Relaxed structures from a DFT study of interstitial O near the interface of Al2O3 on As-terminated In0.5Ga0.5As(001)

They can include metastable forms and reference structures, such as a clean host or a free molecule. Learned potentials proposed many of the starting structures, and made any amorphous part.

A periodic cell (Al58As56Ga24H4In24O82, charge +1, net moment 1 μB), relaxed in HSE06:
248
Lattice="11.849 0 0 0 11.7451 0 -0.5169 -0.4714 31.2563" pbc="T T T"
As 0.924 0.724 0.234
As 4.154 4.718 0.214
As 7.956 2.072 0.251
As 8.123 7.745 0.276
As 10.659 4.826 0.401
H 5.257 5.746 0.409
As 0.665 6.493 0.5
As 3.465 9.331 0.64
As 9.604 9.692 0.649
In 5.8 8.726 1.546
In 11.816 2.753 1.562
Ga 2.662 11.462 1.595
Ga 8.53 0 1.748
In 5.726 2.934 1.675
Ga 2.63 5.718 1.9
Ga 9.014 5.928 1.858
In 11.7 8.605 1.874
As 4.123 1.298 3.006
As 10.101 1.381 3.107
As 7.394 4.403 3.104
As 4.203 7.193 3.175
As 7.26 10.166 3.209
As 1.425 4.112 3.294
As 1.403 10.124 3.292
As 10.155 7.278 3.505
Ga 8.704 2.825 4.567
In 5.67 11.662 4.631
Ga 2.864 2.715 4.663
In 5.732 5.713 4.674
Ga 2.819 8.636 4.663
In 11.603 11.61 4.654
In 11.733 5.641 4.766
Ga 8.668 8.741 4.756
As 1.439 1.279 6.117
As 7.337 1.354 6.074
As 4.141 10.151 6.134
As 4.196 4.194 6.151
As 10.045 4.221 6.153
As 1.468 7.177 6.16
As 7.309 7.208 6.153
As 10.065 10.169 6.193
Ga 8.69 -0.099 7.579
In 5.789 2.768 7.633
In 11.699 2.765 7.571
Ga 2.82 5.691 7.577
Ga 8.698 5.737 7.597
In 11.686 8.647 7.602
In 5.738 8.693 7.604
Ga 2.779 11.581 7.621
As 10.093 1.316 9.046
As 1.431 4.254 9.044
As 4.173 7.164 9.039
As 4.173 1.303 9.099
As 7.354 4.271 9.103
As 10.073 7.192 9.086
As 1.426 10.108 9.101
As 7.346 10.165 9.057
In 11.664 -0.15 10.529
Ga 2.806 2.814 10.512
Ga 8.759 2.787 10.504
In 11.663 5.682 10.52
Ga 2.812 8.595 10.506
Ga 8.696 8.696 10.524
In 5.785 -0.15 10.571
In 5.735 5.739 10.554
As 1.405 1.376 11.957
As 7.41 1.351 12.011
As 10.112 4.189 12.026
As 1.433 7.127 11.978
As 7.323 7.224 12.01
As 4.219 10.032 11.969
As 10.067 10.153 12.021
As 4.154 4.265 12.05
Ga 2.822 -0.163 13.236
Ga 8.69 5.692 13.37
In -0.172 8.609 13.374
Ga 8.77 -0.068 13.52
In 5.846 2.844 13.465
Ga 2.732 5.684 13.524
In -0.136 2.771 13.567
In 5.773 8.646 13.588
As 4.221 1.222 14.703
As 1.383 10.239 14.685
As 10.113 7.065 14.796
As 7.359 4.372 14.994
As 4.058 7.174 15.015
As 7.464 10.162 14.983
As 10.161 1.348 15.149
As 1.429 4.191 15.141
Ga 2.642 8.822 16.199
In 5.823 -0.044 16.324
Ga 2.943 2.523 16.318
Ga 8.98 8.632 16.291
Ga 8.752 2.966 16.479
In 5.594 5.659 16.53
In 11.558 5.698 16.492
In -0.121 11.398 16.492
As 7.057 7.633 17.473
As 0.722 7.918 17.502
As 3.843 10.503 17.656
H 8.49 0.414 17.808
As 2.074 0.568 17.793
As 7.382 1.45 17.818
As 4.592 3.527 17.767
As 10.694 9.451 17.939
As 9.999 4.499 18.264
H 1.188 7.716 18.924
O 4.374 9.874 19.184
Al 3.012 3.992 19.445
O 1.399 4.683 19.741
O 9.554 -0.255 19.775
O 6.853 5.91 19.837
O 0.04 1.915 19.913
Al -0.142 3.713 19.88
Al 6.897 7.875 19.918
Al 8.611 5.737 19.988
O 6.89 9.623 20.118
Al 1.657 1.039 20.167
Al 7.433 1.768 20.287
O 4.354 0.421 20.426
O 8.753 7.498 20.423
Al 10.404 1.033 20.493
O 9.138 2.333 20.52
Al 5.366 10.737 20.454
Al 8.221 10.7 20.53
O 2.739 2.531 20.566
O 3.809 5.191 20.558
O 6.052 2.838 20.733
Al 4.463 2.017 20.844
O 6.991 0.177 20.877
Al 5.459 5.772 20.898
Al 2.107 5.858 21.049
O 5.429 7.532 21.077
O 1.14 -0.128 21.316
O 2.596 7.532 21.407
O 11.166 3.835 21.597
O 8.745 4.964 21.606
O 0.36 6.389 21.6
Al 9.793 8.279 21.684
O -0.35 8.899 21.859
O 9.065 9.898 21.883
Al 9.336 3.323 22.015
Al 4.107 8.34 21.998
O 4.684 10.039 22.022
O 10.516 0.761 22.272
O 6.237 5.155 22.417
Al 1.046 7.855 22.399
Al 0.615 10.401 22.395
O 4.37 2.733 22.532
Al 6.162 3.361 22.488
O 1.977 4.802 22.517
O 7.771 2.545 22.61
Al 0.172 4.996 22.642
Al 2.713 3.289 22.893
Al 7.923 5.903 22.934
O 9.25 7.183 23.002
O 1.89 9.393 23.045
Al 9.7 10.85 23.229
Al 11.412 1.864 23.338
O 1.238 2.467 23.343
Al 4.781 10.997 23.555
O 5.876 0.782 23.746
O 10.084 3.005 23.674
O 4.081 7.723 23.708
O 11.371 10.733 23.83
O 8.452 0.044 24.014
Al 7.457 1.505 24.021
O 3.532 0.536 24.131
O 1.213 7.291 24.091
O 6.123 3.172 24.323
O 11.433 5.167 24.329
O 7.07 7.041 24.26
O 8.31 4.855 24.388
O 6.11 10.038 24.369
Al 4.636 1.945 24.473
O 9.018 9.453 24.521
Al 8.78 7.731 24.641
Al 2.563 8.572 24.56
O 3.221 3.322 24.674
Al 5.365 7.192 24.785
O 3.744 9.978 24.843
Al 9.948 4.29 24.91
O -0.037 1.393 25.006
Al 7.686 10.47 24.96
Al 6.671 4.662 25.119
Al 1.498 2.381 25.254
O 5.094 5.489 25.28
Al 0.796 6.098 25.337
Al -0.151 -0.288 25.407
Al 3.01 -0.294 25.673
O 7.885 1.678 25.814
Al 3.594 4.636 25.859
O 1.341 10.748 25.937
O 2.451 5.903 25.957
O 9.565 6.993 25.965
Al 5.296 9.856 25.983
O 2.455 1.302 26.3
O 4.938 1.989 26.281
O 0.963 3.677 26.27
O 5.306 8.099 26.313
O 2.209 8.438 26.314
O 10.312 0.054 26.496
O 9.848 3.455 26.457
Al 9.508 1.672 26.619
O 7.092 10.252 26.594
Al 6.552 2.351 26.776
O 6.81 4.114 26.762
O 0.282 6.713 26.925
O 4.401 11.115 26.878
Al 10.572 7.562 27.258
O 11.137 9.259 27.27
Al 1.127 9.559 27.343
O 3.499 3.857 27.481
Al 2.134 6.992 27.481
Al 3.49 2.037 27.558
Al 1.1 3.657 28.004
Al 5.196 7.623 28.048
Al 10.622 10.83 28
O 3.825 6.528 28.249
Al 9.683 3.712 28.319
Al 7.683 10.02 28.254
O 9.367 1.938 28.384
O 6.895 2.03 28.436
Al 6.75 4.857 28.362
O 6.579 6.591 28.436
O 8.401 8.469 28.377
O 0.462 11.127 28.382
O 1.849 2.128 28.635
Al 4.747 11.218 28.642
O 11.344 4.107 28.692
O 1.676 5.292 28.721
O 1.775 8.454 28.657
O 9.04 11.117 28.719
O 8.456 4.921 28.769
O 10.332 6.764 28.846
O 4.7 9.161 28.783
O 4.452 1.337 28.91
Al 3.606 4.899 28.995
O 6.542 11.175 29.009
Al 8.433 6.868 29.106
Al 7.986 0.802 29.21
O 5.423 4.101 29.228
O 2.978 11.04 29.195
Al -0.095 5.737 29.347
Al 1.55 0.453 29.359
Al 3.059 9.277 29.586
Al 5.665 2.358 29.705
H 9.496 9.432 30.474

A periodic cell (Al58As56Ga24H4In24O82), relaxed in HSE06:
248
Lattice="11.849 0 0 0 11.7451 0 -0.5169 -0.4714 31.2563" pbc="T T T"
As 0.923 0.766 0.232
As 7.944 2.092 0.228
As 4.173 4.747 0.218
As 8.121 7.768 0.272
As 10.688 4.902 0.397
H 5.275 5.783 0.38
As 0.698 6.56 0.48
As 9.597 9.722 0.644
As 3.469 9.388 0.663
In -0.021 2.812 1.546
In 5.806 8.769 1.552
Ga 2.669 11.53 1.599
Ga 8.531 0.046 1.738
In 5.737 2.989 1.679
Ga 2.645 5.779 1.89
Ga 9.027 5.987 1.863
In 11.712 8.666 1.867
As 4.122 1.367 3.012
As 10.097 1.449 3.086
As 7.401 4.466 3.102
As 4.205 7.25 3.176
As 7.253 10.233 3.201
As 1.425 4.183 3.281
As 1.403 10.195 3.293
As 10.162 7.349 3.505
In 11.597 -0.053 4.647
In 5.666 -0.017 4.636
Ga 8.707 2.891 4.566
Ga 2.856 2.798 4.663
In 5.733 5.779 4.678
Ga 2.819 8.705 4.665
Ga 8.665 8.822 4.75
In 11.737 5.708 4.768
As 1.411 1.383 6.108
As 7.326 1.435 6.07
As 10.034 4.303 6.148
As 7.288 7.306 6.142
As 4.133 10.227 6.137
As 4.175 4.282 6.152
As 1.457 7.26 6.159
As 10.046 10.264 6.185
Ga 2.754 -0.065 7.595
Ga 8.675 -0.007 7.593
In 5.768 2.852 7.628
In 11.681 2.863 7.597
Ga 2.802 5.784 7.595
Ga 8.679 5.837 7.578
In 11.67 8.744 7.592
In 5.727 8.778 7.633
As 4.128 1.401 9.072
As 10.063 1.419 9.063
As 1.4 4.369 9.07
As 7.319 4.386 9.068
As 4.136 7.265 9.063
As 10.041 7.301 9.058
As 1.394 10.233 9.07
As 7.33 10.268 9.079
In 11.648 -0.046 10.544
Ga 2.776 2.905 10.521
Ga 8.71 2.921 10.49
In 11.62 5.828 10.531
Ga 2.763 8.741 10.499
Ga 8.698 8.796 10.545
In 5.722 -0.044 10.56
In 5.704 5.819 10.566
As 1.378 1.478 11.979
As 7.306 1.516 11.957
As 10.055 4.331 12.008
As 7.295 7.324 11.994
As 1.33 7.351 11.972
As 4.17 10.147 11.973
As 10.075 10.255 12.047
As 4.118 4.346 12.055
Ga 2.794 -0.052 13.288
Ga 8.687 0.084 13.393
Ga 8.646 5.817 13.398
Ga 2.664 5.865 13.395
In -0.187 2.918 13.541
In 5.784 2.932 13.557
In 5.745 8.743 13.574
In -0.182 8.796 13.572
As 4.154 1.304 14.799
As 4.007 7.242 14.92
As 9.973 7.23 14.887
As 1.476 10.398 14.89
As 7.392 10.366 14.865
As 10.011 1.481 14.991
As 1.358 4.477 14.989
As 7.294 4.523 15.046
Ga 2.817 2.833 16.163
Ga 2.862 8.931 16.325
Ga 8.786 8.893 16.29
In -0.251 -0.059 16.435
In 5.657 -0.122 16.399
Ga 8.685 3.041 16.461
In 11.504 5.854 16.515
In 5.487 5.809 16.559
As 6.599 8.033 17.523
As 0.734 8.077 17.479
As 1.13 1.887 17.616
H 8.476 0.4 17.705
As 4.576 3.573 17.69
As 7.354 1.424 17.761
As 10.671 9.623 17.87
As 4.734 9.656 17.905
As 10.028 4.46 18.242
O 2.068 0.719 18.652
H 1.039 7.838 18.942
Al 3.01 3.9 19.431
Al -0.044 3.533 19.753
O 1.437 4.634 19.777
O 6.895 5.87 19.818
O 9.554 11.414 19.778
Al 6.92 7.792 19.93
Al 8.656 5.674 19.963
Al 7.466 1.689 20.208
O 0.04 1.764 20.217
Al 1.659 0.928 20.304
O 6.917 9.545 20.253
O 4.444 0.29 20.397
O 8.799 7.445 20.398
O 9.152 2.236 20.523
Al 10.381 0.921 20.568
O 3.846 5.095 20.569
Al 8.288 10.604 20.58
Al 5.569 10.747 20.614
O 2.777 2.467 20.732
O 6.086 2.737 20.714
Al 4.51 1.896 20.842
O 7.069 0.113 20.926
Al 5.491 5.687 20.875
Al 2.144 5.783 21.055
O 5.455 7.447 21.104
O 2.643 7.456 21.437
O 1.261 -0.241 21.486
O 11.16 3.815 21.496
O 8.755 4.903 21.581
O 0.397 6.334 21.61
Al 9.839 8.187 21.693
O -0.314 8.812 21.918
O 9.117 9.804 21.921
Al 9.383 3.276 21.968
Al 4.147 8.243 22.044
O 4.718 9.963 22.036
O 10.504 0.579 22.331
O 6.269 5.068 22.399
Al 1.087 7.753 22.447
O 4.448 2.602 22.549
Al 6.21 3.273 22.475
O 1.998 4.709 22.507
Al 0.648 10.29 22.492
O 7.818 2.484 22.626
Al 0.188 4.897 22.581
Al 2.731 3.152 22.721
Al 7.947 5.812 22.918
O 9.248 7.106 23
O 1.926 9.277 23.111
Al 11.452 1.738 23.306
O 1.261 2.368 23.289
Al 9.735 10.758 23.278
O 10.145 2.91 23.613
Al 4.789 10.91 23.595
O 4.118 7.647 23.749
O 5.905 0.686 23.768
O 11.397 10.62 23.916
O 8.464 -0.049 24.038
Al 7.488 1.426 24.015
O 3.554 0.454 24.133
O 1.261 7.166 24.132
O 6.161 3.1 24.326
O -0.396 5.075 24.285
O 7.089 6.918 24.296
Al 4.65 1.889 24.438
O 8.358 4.763 24.361
O 6.118 9.931 24.385
O 3.228 3.249 24.613
Al 8.792 7.637 24.649
Al 2.589 8.46 24.605
O 9.016 9.36 24.553
Al 5.392 7.11 24.824
Al 9.991 4.18 24.856
O 3.758 9.903 24.877
O 0.006 1.339 24.997
Al 7.688 10.387 24.976
Al 6.713 4.607 25.095
Al 1.546 2.354 25.185
O 5.12 5.403 25.279
Al 0.848 5.916 25.345
Al -0.11 -0.327 25.446
Al 3.026 -0.346 25.684
O 7.909 1.616 25.809
Al 3.617 4.546 25.818
O 2.521 5.852 25.973
O 9.572 6.918 25.98
Al 5.301 9.789 26.008
O 1.371 10.705 25.992
O 1.003 3.689 26.198
O 2.465 1.269 26.271
O 4.941 1.95 26.262
O 5.327 8.031 26.343
O 9.887 3.379 26.425
O 2.227 8.383 26.352
O 10.341 0.006 26.513
Al 9.519 1.609 26.621
O 7.084 10.213 26.611
Al 6.564 2.308 26.736
O 6.852 4.066 26.745
O 0.315 6.61 26.913
O 4.418 11.074 26.886
Al 10.625 7.479 27.228
O 11.153 9.188 27.274
Al 1.142 9.502 27.372
Al 3.499 1.986 27.534
O 3.495 3.801 27.467
Al 2.155 6.927 27.489
Al 1.125 3.627 27.954
Al 10.617 10.756 28.004
Al 5.213 7.572 28.079
Al 9.701 3.674 28.277
Al 6.77 4.802 28.348
O 3.842 6.484 28.281
Al 7.667 9.989 28.274
O 9.369 1.906 28.38
O 6.891 1.975 28.401
O 8.37 8.441 28.41
O 0.447 11.061 28.414
O 6.595 6.533 28.452
O 1.835 2.083 28.592
Al 4.744 11.181 28.65
O 11.362 4.067 28.651
O 1.694 5.238 28.715
O 1.777 8.39 28.685
O 9.034 11.085 28.711
O 8.477 4.872 28.757
O 10.342 6.724 28.828
O 4.702 9.117 28.796
O 4.443 1.297 28.906
Al 3.622 4.846 28.984
O 6.534 11.144 29.033
Al 8.445 6.831 29.097
Al 7.991 0.779 29.202
O 5.43 4.05 29.204
O 2.965 10.998 29.176
Al 1.54 0.421 29.345
Al -0.089 5.69 29.338
Al 3.057 9.24 29.595
Al 5.674 2.31 29.677
H 9.486 9.462 30.47

A periodic cell (Al116As112Ga48H8In48O163, charge +2), relaxed in HSE06:
495
Lattice="11.849 11.7451 0 -11.849 11.7451 0 -0.5169 -0.4714 31.2563" pbc="T T T"
As 4.165 4.761 0.231
As -10.934 12.483 0.236
As 0.928 12.495 0.22
As 7.942 13.821 0.243
As 4.161 16.499 0.207
As -3.725 7.759 0.28
As -3.894 13.814 0.252
As -3.732 19.5 0.273
As -1.188 4.888 0.424
H 5.268 5.794 0.404
As -1.196 16.619 0.395
H 5.262 17.536 0.379
As 0.683 6.546 0.523
As 0.673 18.279 0.482
As -8.392 9.38 0.647
As 3.456 9.38 0.641
As 9.597 9.71 0.643
As -2.246 9.714 0.652
In -6.056 8.751 1.538
In 5.79 8.751 1.539
In -0.044 14.53 1.541
In -0.042 2.786 1.551
Ga -9.187 11.511 1.612
Ga 2.663 11.514 1.607
In -6.113 14.723 1.676
In 5.73 14.73 1.667
Ga -3.321 11.769 1.76
Ga 8.525 11.77 1.751
Ga 2.635 5.762 1.921
Ga -2.843 5.97 1.889
In -0.148 8.657 1.895
Ga 2.629 17.507 1.89
Ga -2.839 17.709 1.872
In -0.143 20.391 1.863
As -7.728 13.103 3.01
As 4.12 13.11 3.008
As -4.47 4.443 3.12
As -1.758 13.175 3.103
As 10.084 13.174 3.103
As -4.461 16.187 3.117
As 4.194 7.244 3.19
As -4.612 10.204 3.204
As 7.24 10.205 3.202
As 4.186 18.983 3.172
As 1.418 4.145 3.291
As 1.399 10.182 3.31
As 1.416 15.898 3.272
As 1.393 21.912 3.297
As -1.706 7.337 3.524
As -1.698 19.079 3.504
In -6.193 11.707 4.631
In 5.654 11.71 4.626
In 11.589 11.66 4.649
Ga -3.149 14.613 4.585
Ga 8.691 14.613 4.585
In 5.723 5.762 4.685
Ga 2.806 8.685 4.687
In -0.261 11.674 4.663
Ga -8.995 14.51 4.68
Ga 2.848 14.524 4.671
In -0.122 17.431 4.749
In 5.709 17.512 4.679
Ga 2.803 20.424 4.674
In -0.128 5.681 4.759
Ga -3.208 8.8 4.769
Ga 8.653 8.795 4.757
As -7.725 10.205 6.137
As 4.126 10.218 6.144
As -10.433 13.075 6.119
As -4.529 13.142 6.076
As 1.407 13.107 6.121
As 7.309 13.146 6.08
As -1.828 4.285 6.157
As 4.177 4.255 6.161
As 1.444 7.219 6.167
As -4.582 7.274 6.16
As 7.292 7.269 6.158
As -1.813 10.238 6.196
As 10.037 10.239 6.193
As -1.814 16.035 6.155
As 4.158 16.018 6.162
As 1.445 18.968 6.164
In -0.174 2.825 7.572
Ga 2.795 5.747 7.601
Ga -3.19 5.807 7.596
In -0.194 8.705 7.591
In -6.142 8.758 7.637
In 5.724 8.755 7.619
Ga -9.087 11.638 7.623
Ga -3.179 11.709 7.606
Ga 2.74 11.655 7.613
Ga 8.663 11.706 7.601
In -6.074 14.567 7.63
In -0.161 14.607 7.602
In 5.748 14.573 7.622
Ga -3.164 17.549 7.602
Ga 2.786 17.51 7.618
In -0.186 20.457 7.586
As 1.4 4.304 9.063
As -4.554 4.351 9.083
As 4.136 7.24 9.051
As -1.822 7.267 9.073
As -10.455 10.175 9.093
As -4.527 10.229 9.088
As 1.389 10.18 9.076
As 7.322 10.234 9.089
As -7.696 13.105 9.093
As -1.766 13.136 9.052
As 4.1 13.142 9.08
As 10.053 13.144 9.06
As -4.511 16.08 9.087
As 1.386 16.114 9.113
As -1.798 19.024 9.087
As 4.115 18.999 9.087
In -0.199 -0.068 10.515
Ga -3.168 2.874 10.493
Ga 2.793 2.861 10.518
In -0.249 5.748 10.501
In 5.71 5.794 10.535
Ga 2.753 8.681 10.503
In -0.2 11.66 10.535
In 5.681 11.663 10.533
Ga -3.094 14.622 10.497
In -6.167 5.796 10.572
Ga -9.096 8.702 10.556
Ga -3.165 8.764 10.559
Ga 8.686 8.757 10.552
In -6.091 11.676 10.594
Ga 2.751 14.63 10.553
In -0.221 17.586 10.597
As 1.331 7.233 11.941
As 7.241 13.232 11.944
As 1.393 1.418 11.979
As -1.819 4.272 12.016
As 4.145 4.303 12.035
As -4.564 7.278 12.009
As 7.296 7.279 11.996
As -7.664 10.11 12.004
As 4.15 10.111 11.965
As -1.774 10.217 12.042
As 10.044 10.287 12.045
As -4.439 13.192 11.99
As 1.367 13.176 11.99
As -1.75 16.018 12.04
As 4.078 16.1 12.081
As 1.335 19.098 12.125
Ga 2.772 11.638 13.301
Ga -8.973 11.71 13.291
Ga -3.217 5.766 13.41
Ga 2.667 5.771 13.386
Ga 8.575 11.786 13.381
Ga -3.174 17.517 13.368
In -0.198 2.842 13.505
In -0.195 8.695 13.482
In 5.715 8.696 13.542
Ga -3.07 11.781 13.491
In -5.942 14.706 13.478
In 5.732 14.659 13.544
Ga 2.636 17.517 13.541
In -6.089 8.706 13.598
In -0.167 14.586 13.598
In -0.275 20.592 13.605
As -7.529 13.046 14.71
As 1.404 10.284 14.803
As 4.123 13.039 14.79
As -1.873 7.179 14.865
As 3.977 7.19 14.878
As -4.42 10.305 14.897
As 7.352 10.298 14.884
As -1.881 18.93 14.889
As -1.964 1.491 14.955
As 1.327 4.36 14.994
As -4.606 4.503 15.046
As 3.979 18.999 14.97
As -4.488 16.244 15.056
As -10.233 10.626 15.155
As -1.706 13.135 15.152
As 1.381 16.036 15.154
Ga -8.962 14.487 16.026
Ga 8.614 8.688 16.294
Ga -3.039 8.819 16.313
Ga 2.825 8.906 16.261
Ga -8.935 8.938 16.443
In -6.139 11.592 16.406
In 5.582 11.576 16.375
Ga 2.786 14.311 16.427
Ga -3.261 3.032 16.493
In 5.45 5.739 16.469
In -0.341 5.832 16.496
In 10.873 11.435 16.535
Ga -3.126 14.729 16.473
In -0.33 17.548 16.497
In -0.08 11.548 16.608
In 5.462 17.544 16.583
As -10.472 12.524 16.904
As -5.242 8.004 17.536
As 0.741 8.018 17.489
As 6.481 7.958 17.519
As 0.706 19.773 17.506
As -7.321 15.268 17.625
H 8.413 12.127 17.71
As 4.588 15.31 17.74
H -3.384 12.15 17.765
As 2.134 12.343 17.775
As 7.282 13.147 17.783
As -4.503 13.175 17.789
As -1.197 9.504 17.924
As 4.64 9.623 17.857
As -7.066 9.646 17.958
As -1.366 21.071 17.957
As -1.822 4.483 18.248
As -1.841 16.267 18.262
O -9.809 11.982 18.439
H 1.074 7.725 18.937
H 0.971 19.513 18.974
Al 3.04 3.926 19.382
Al 3.032 15.679 19.452
O 1.437 4.622 19.736
O -2.239 11.507 19.746
O 9.632 11.499 19.724
O 0.078 1.867 19.826
Al -0.105 3.667 19.849
O -4.926 5.881 19.831
O 1.432 16.395 19.761
O -4.967 17.644 19.812
Al -4.893 7.818 19.933
Al 6.915 7.842 19.908
Al -0.146 15.488 19.881
Al -3.17 5.692 19.99
Al -10.2 12.645 20.003
O 0.001 13.703 19.968
Al -3.215 17.454 19.98
Al 1.574 12.791 20.076
O -4.867 9.58 20.233
O 6.961 9.617 20.171
Al -4.398 13.484 20.236
Al 7.495 13.489 20.226
O 4.556 12.085 20.317
O -9.055 14.101 20.308
O -3.035 7.464 20.403
O -7.347 12.017 20.366
O -3.071 19.23 20.39
Al -1.387 1.031 20.483
O -2.665 2.318 20.505
O 3.841 5.127 20.513
Al -3.497 10.663 20.529
Al 8.36 10.667 20.507
Al -1.444 12.797 20.509
O -2.721 14.077 20.527
Al -6.21 10.765 20.637
Al 5.66 10.818 20.645
O 2.773 14.219 20.633
O 3.848 16.886 20.575
O -5.817 14.489 20.71
O 6.105 14.524 20.717
Al -7.398 13.63 20.793
Al 4.512 13.685 20.791
Al -6.341 5.72 20.873
Al 5.477 5.743 20.86
O -4.724 11.888 20.941
Al 2.154 5.804 21.017
O 7.161 11.903 20.954
O -6.372 7.483 21.09
O 5.455 7.509 21.078
Al 2.156 17.565 21.056
O -10.687 11.574 21.27
O 1.138 11.607 21.266
O 2.655 7.482 21.39
O 2.654 19.244 21.416
O -0.624 3.767 21.582
O -3.038 4.935 21.614
O 0.409 6.346 21.585
O -0.699 15.603 21.601
O -3.116 16.699 21.603
O 0.409 18.113 21.596
Al -1.986 8.235 21.669
Al -2.004 19.973 21.666
O -0.284 8.861 21.836
O -0.301 20.603 21.845
O -2.679 9.868 21.879
O 9.154 9.866 21.865
Al -2.471 3.285 22.015
Al -7.681 8.279 22.026
Al 4.144 8.313 22.011
O -7.093 9.99 22.04
O 4.759 10.025 22.02
Al -2.522 15.065 22.019
O -1.29 0.755 22.26
O -1.343 12.489 22.285
O -5.562 5.107 22.396
Al 1.105 7.822 22.365
Al 0.665 10.38 22.356
O -5.626 16.854 22.385
Al 1.095 19.57 22.399
Al 0.653 22.116 22.37
O 2.023 4.765 22.503
O -7.529 14.405 22.47
O 4.426 14.393 22.51
Al -5.72 15.054 22.454
Al 6.203 15.057 22.465
O 2.001 16.493 22.509
Al 0.212 4.951 22.622
O -4.086 14.289 22.621
O 7.821 14.267 22.621
Al 0.201 16.723 22.637
Al 2.732 14.941 22.778
Al -3.888 5.87 22.927
Al -3.942 17.625 22.923
Al 2.748 3.286 22.983
O -2.56 7.157 22.99
O -9.924 9.367 23.049
O 1.962 9.376 22.996
O -2.582 18.896 22.98
Al -2.1 10.841 23.23
Al 9.733 10.809 23.238
Al -0.4 1.847 23.337
Al -0.434 13.597 23.335
O 1.25 14.163 23.313
O 1.273 2.453 23.383
Al -7.055 10.952 23.591
Al 4.805 10.966 23.586
O -1.718 2.994 23.675
O -7.73 7.691 23.729
O 4.11 7.71 23.714
O -5.962 12.491 23.729
O 5.908 12.482 23.741
O -1.767 14.734 23.672
O -0.42 10.72 23.811
O -0.441 22.448 23.815
O -3.376 11.756 24.007
O 8.486 11.759 24.009
Al -4.374 13.212 23.999
Al 7.487 13.22 24.015
O 1.248 7.296 24.07
O 3.556 12.25 24.117
O 1.252 18.995 24.09
O -4.744 7.023 24.244
O -8.298 12.239 24.154
O -4.766 18.789 24.219
O -0.372 5.151 24.314
O -5.772 14.89 24.297
O 6.155 14.878 24.308
O -0.405 16.893 24.317
O -3.506 4.834 24.388
O -5.708 10.011 24.386
O 6.137 10.002 24.379
Al 4.656 13.672 24.438
O -3.553 16.581 24.383
Al 2.589 8.564 24.549
O -2.791 9.429 24.52
O 9.041 9.428 24.509
Al -7.194 13.642 24.499
Al -3.033 7.705 24.628
Al -9.261 8.533 24.569
O 3.241 15.034 24.617
Al -3.051 19.449 24.615
O 3.27 3.298 24.711
Al -6.441 7.159 24.797
Al 5.396 7.179 24.789
O 3.771 9.959 24.847
Al -1.863 4.278 24.908
O -8.077 9.939 24.858
Al -1.9 16.029 24.896
O -0.025 1.352 25.007
Al -4.124 10.438 24.967
Al 7.714 10.449 24.965
O -0.028 13.143 25.01
Al -5.145 4.621 25.104
Al -5.184 16.349 25.111
Al 1.53 14.127 25.211
Al 1.499 2.334 25.29
O 5.117 5.479 25.287
Al 0.815 6.116 25.315
O 5.13 17.198 25.262
Al 0.835 17.78 25.333
Al -11.984 11.415 25.403
Al -0.118 11.454 25.393
Al -8.818 11.41 25.697
Al 3.031 11.44 25.669
O -3.95 13.405 25.794
O 7.908 13.393 25.807
Al 3.617 16.345 25.814
Al 3.622 4.626 25.883
O 2.457 5.873 25.95
O -10.492 10.719 25.946
O 1.366 10.732 25.927
O 2.499 17.634 25.947
O -2.273 18.711 25.943
O -2.254 6.965 25.954
Al -6.515 9.823 26.002
Al 5.325 9.837 25.998
O 0.999 15.44 26.225
O 0.97 3.624 26.299
O -6.504 8.067 26.325
O 5.333 8.08 26.319
O 2.229 8.418 26.302
O -9.371 13.01 26.319
O 2.468 13.041 26.273
O -6.888 13.684 26.297
O 4.953 13.714 26.256
O 2.228 20.161 26.321
O -1.988 15.188 26.441
O -1.976 3.432 26.451
O -1.521 11.775 26.473
O 10.325 11.764 26.489
Al -2.318 1.645 26.612
O -4.721 10.229 26.601
O 7.114 10.245 26.597
Al -2.318 13.401 26.595
Al -5.275 14.053 26.783
Al 6.568 14.069 26.759
O -5.039 15.817 26.757
O 6.836 15.83 26.752
O 0.301 6.708 26.905
O -7.417 11.08 26.887
O 4.422 11.104 26.873
O 0.305 18.422 26.906
Al -1.251 19.269 27.228
Al -1.26 7.541 27.258
O -0.695 9.239 27.265
Al 1.144 9.542 27.332
O -0.701 20.972 27.259
Al 1.139 21.274 27.349
O 3.524 3.835 27.493
Al 2.14 6.974 27.476
Al 3.505 13.77 27.533
O 3.518 15.586 27.452
Al 2.158 18.708 27.478
Al -8.344 13.759 27.576
Al 1.104 3.631 28.027
Al -1.209 10.814 27.983
Al 10.628 10.797 27.996
Al 1.119 15.399 27.969
Al -6.631 7.6 28.061
Al 5.207 7.6 28.052
O 3.832 6.504 28.239
Al -2.152 3.69 28.306
Al -4.137 9.996 28.263
Al 7.688 10.006 28.263
Al -2.15 15.44 28.299
O 3.846 18.255 28.253
O -2.468 1.916 28.375
Al -5.082 4.833 28.351
O -5.247 6.567 28.443
O -3.418 8.443 28.376
O 8.387 8.451 28.381
O -11.383 11.095 28.388
O 0.477 11.118 28.365
O -4.932 13.746 28.441
O -2.462 13.664 28.362
O 6.906 13.752 28.421
Al -5.091 16.571 28.357
O -5.265 18.304 28.434
O 1.867 2.106 28.648
O 1.79 8.441 28.647
Al 4.756 11.212 28.64
O 1.859 13.867 28.602
O -0.499 4.078 28.718
O 1.679 5.269 28.731
O -2.783 11.1 28.715
O 9.05 11.1 28.718
Al -7.082 11.191 28.654
O -0.487 15.838 28.668
O 1.693 17.023 28.698
O 1.786 20.168 28.66
O -3.377 4.895 28.765
O -1.498 6.737 28.842
O -7.135 9.138 28.793
O 4.707 9.143 28.779
O -3.382 16.642 28.752
O -1.511 18.489 28.818
O -7.376 13.055 28.923
O 4.46 13.074 28.893
Al 3.614 4.883 29.005
O -5.283 11.147 29.016
O 6.548 11.163 29.012
Al 3.627 16.622 28.974
Al -3.398 6.843 29.112
Al -3.41 18.592 29.095
O -8.866 11.02 29.178
O 2.985 11.034 29.177
Al -3.837 12.528 29.213
Al 8 12.536 29.205
O -6.411 15.818 29.236
O 5.433 15.825 29.21
Al 1.559 12.197 29.34
Al -0.085 17.469 29.332
Al -0.095 5.708 29.385
Al -10.295 12.173 29.361
Al -8.784 9.261 29.585
Al 3.065 9.275 29.58
Al -6.162 14.078 29.71
Al 5.678 14.085 29.689
H -2.358 9.461 30.478
H 9.475 9.458 30.466
